formula; space group; system; method; remark; result
splitting of CH₃N(CH)CCH* into CH₃NCCH* + CH* on the mixed aluminum/cobalt-terminated CoAl(110) surface; -; -; harmonic transition-state theory on r2SCAN+rVV10//rev-vdW-DF2; "the same calculation in rev-vdW-DF2 missed its lab check on barriers; the slab's lower magnetic state isn't used"; "log10 of the forward rate constant in s⁻¹ at 200 °C 7.2; log10 of the forward rate constant in s⁻¹ at 300 °C 8.2; log10 of the forward rate constant in s⁻¹ at 400 °C 9.0; lg(k_rev/s⁻¹) at 300 °C, site-normalised, unit coverages 6.1"
atomistic model 2 of SiO₂ on the (111) surface of silicon; -; "Si atom (bonded to 1 H at 1.49 Å and 3 Si at 2.35 to 2.36 Å; 1.6 Å into the Si from the interface) in a stack"; HSE06; one small model of the interface; ground-state intrinsic atomic orbital charge q_IAO of Si 0.11 e
amorphous In2O3; -; "In atom (bonded to 5 O; 2.94 Å from the defect) at an O vacancy (charge +2; the missing O was bonded to 3 In; nearest metals In at 2.5 Å, In at 2.7 Å, In at 2.8 Å, In at 2.9 Å and In at 3.6 Å)"; r2SCAN; "not checked against measurements; a learned potential made the glass; without the cell's charged background, about 0.2 eV higher per unit of positive charge; with the core hole its sign may differ"; "initial-state In 1s core-level shift (CLS) from the mean In binding energy in the defect-free film -0.02 eV; initial-state In 1s core-level shift (CLS) from the same atom's binding energy in the pristine structure -0.09 eV"
amorphous In-Zn oxide (In:Zn = 1:3); -; O atom (bonded to 2 In and 2 Zn at 2.01 to 2.29 Å), defect-free, quenched sample 4; r2SCAN; "such values missed their lab check; a learned potential made the glass"; "NQCC C_Q for ¹⁷O 3.39 MHz; electric-field-gradient (EFG) asymmetry η 0.83"
wurtzite BeO; -; Mg-for-Be substitution, direction-averaged, at a neutral defect density of 1e20 cm^-3; PBEsol (partly with r2SCAN force constants) + T-matrix and Boltzmann transport; the same calculation in r2SCAN missed its lab check; "reduction in lattice thermal conductivity at 300 K 44 %; added lattice thermal resistivity Δ(1/κ_L) at 300 K 2.1 m K/kW"
Cl substituting for Al at the coincidence interface of RuAl(110) with Si-terminated 3C-SiC(111); -; one solute atom per 1.64 nm², matched at 13:20 surface cells, rotated by 16.1°, SiC strained by 0.8% and -1.3%; r2SCAN; "this method missed its lab check; an idealized interface, with no sites tried inside the SiC; the host has moments that may be an artifact"; "Δ(2γ_int) per solute atom in the Rice-Wang model, solute on the RuAl fracture surface (negative = embrittling) -1.27 eV; change in Griffith work of interfacial separation due to the solute, per unit area, solute on the RuAl free surface after cleavage -0.12 J m-2"
monoclinic HfO₂; P2₁/c, No. 14; O interstitial, charge +2, atom: Hf with 8 O at 2.04 to 2.27 Å, 2.3 Å from the defect; r2SCAN; -; "QTAIM atomic charge of Hf in the ground state 2.62 e; defect-induced change in the Bader charge on hafnium -0.03 e"
a-SiOₓ (x = 1.75, Si₄₀O₇₀ model); -; reaction Si-Si + HF → Si-F + H-Si of one molecule with one Si-Si bond, attack on Si bonded to 3 O and 1 Si at one representative 2.32 Å bond, displacing Si bonded to 3 O and 1 Si at 104°, 114° and 115° to the breaking bond; r2SCAN on r2SCAN+rVV10 geometries; "not checked against measurements; the glass is a bond-switching model"; ΔE(free molecule + empty glass → pre-reaction complex) -0.40 eV
amorphous Ga-Zn mixed oxide with a molar Ga-to-Zn ratio of 5:1; -; "Zn atom (bonded to 5 O; to 4 O without the defect; 3.38 Å from the defect) at interstitial H (charge +1; as a hydroxyl; nearest metals Ga at 2.3 Å, Ga at 2.4 Å, Ga at 2.5 Å, Ga at 2.5 Å and Ga at 3.1 Å)"; HSE06 on r2SCAN geometries; "such values missed their lab check; a learned potential made the glass; the sign means little, as η is near 1"; ⁶⁷Zn NQCC (C_Q) -19.3 MHz
amorphous In-Ga mixed oxide with a molar In-to-Ga ratio of 3:1; -; "O atom (bonded to 2 In and 1 Ga; 2.79 Å from the defect) at an O vacancy holding two H (charge 0; as two H on metals; the missing O was bonded to 1 In and 2 Ga; nearest metals Ga at 1.8 Å, In at 2.2 Å, Ga at 2.5 Å, Ga at 2.9 Å and Ga at 3.5 Å)"; r2SCAN; "not checked against measurements; a learned potential made the glass; with the core hole its sign may differ"; "initial-state O 1s core-level shift (CLS) from the mean O binding energy in the defect-free film -0.94 eV; initial-state O 1s core-level shift (CLS) from the same atom's binding energy in the pristine structure -0.03 eV"
amorphous InGaZnO4 of low density (5.24 g/cm³); -; "In atom (bonded to 6 O; 3.54 Å from the defect) at an O vacancy (charge +2; the missing O was bonded to 1 In, 1 Ga and 1 Zn; nearest metals In at 2.2 Å, Zn at 2.2 Å, Ga at 2.8 Å, Zn at 3.1 Å and In at 3.5 Å)"; r2SCAN; "such values missed their lab check, which had only other elements; a learned potential made the glass; includes a lasting rearrangement of the glass"; "QCC C_Q for In-115 151 MHz; electric-field-gradient (EFG) asymmetry η 0.88"
amorphous SiO₂ surface bearing 1.4 free OH groups per square nanometer; -; etch step (*O)3SiF + HCl(g) → (*O)2SiClF + *OH (HCl breaking the Si-O back bond), Si site, starting coordination 1 F (1.58 Å) + 3 O (1.62, 1.64, 1.66 Å), rupture of the 1.66 Å bond, lateral cell area 1.45 nm²; transition-state theory on HSE06-D3(BJ)//r2SCAN+rVV10; "r2SCAN+rVV10 missed its lab check on barriers; one patch of a glass that a learned potential made; one site of one small amorphous model; the surface is metastable, as it has a lower form"; "log10 of the rate of passage through the TS in s⁻¹ per free site from the gas-phase reactant at 1 Torr and 25 °C -8.2; log10 of the rate of passage through the TS in s⁻¹ per free site from the gas-phase reactant at 1 Torr and 250 °C -3.7; log10 of the rate of passage through the TS in s⁻¹ per free site from the gas-phase reactant at 1 Torr and 600 °C -1.3; log base 10 of the per-second reaction rate constant of the adsorbed species at 25 °C -3.9; log base 10 of the per-second reaction rate constant of the adsorbed species at 250 °C 2.7; log base 10 of the per-second reaction rate constant of the adsorbed species at 600 °C 6.1"